{"formula": "MgSiF6", "sg": "Fm-3m, #225", "xc": "r2SCAN+rVV10+SOC", "effective mass of electrons [m_e]": 0.58}
{"formula": "Al4P2AsSb", "sg": "P3m1, #156", "xc": "r²SCAN", "effective mass of electrons [m_e]": 0.36}
{"formula": "LuIn2AuO6", "sg": "P-1, #2", "xc": "GGA-PBEsol", "effective mass of electrons [m_e]": 0.97}
{"formula": "Sr2BiTaO6", "sg": "R-3, #148", "xc": "r²SCAN", "remark": "doubtful", "effective mass of electrons [m_e]": 0.83}
{"formula": "HfThSi2O8", "sg": "I-4m2, #119", "xc": "GGA-PBEsol", "effective mass of electrons [m_e]": 1.70}
{"formula": "LaY3O4Br2I2", "sg": "I4mm, #107", "xc": "rVV10", "effective mass of electrons [m_e]": 1.80}
{"formula": "LiPbIrH6", "sg": "F-43m, #216", "xc": "r²SCAN", "effective mass of electrons [m_e]": 0.48}
{"formula": "CuGaC4P3N", "sg": "R3m, #160", "xc": "GAM", "effective mass of electrons [m_e]": 2.02}
{"formula": "ScInAl2N4", "sg": "Cm, #8", "xc": "optB88-vdW", "effective mass of electrons [m_e]": 0.63}
{"formula": "Sr3PBr3", "sg": "Pm-3m, #221", "xc": "HSE", "effective mass of electrons [m_e]": 0.41}
{"formula": "Sb4O4SeS", "sg": "Pm, #6", "xc": "r2SCAN+D4", "effective mass of electrons [m_e]": 0.77}
{"formula": "CsLiPtF6", "sg": "P312", "xc": "GGA-PBEsol", "remark": "doubtful", "effective mass of electrons [m_e]": 4.45}